Computed values

Q: What does PBEsol+D3(BJ) give for C₄H₁₂I₂CuN₂₀ [P4nc]?
A: The net moment is 0.0 μB per atom.

Q: What does PET-OMat-S (machine-learned potential) give for CuInSTe [R3m]?
A: The energy of formation is -0.3 eV per atom.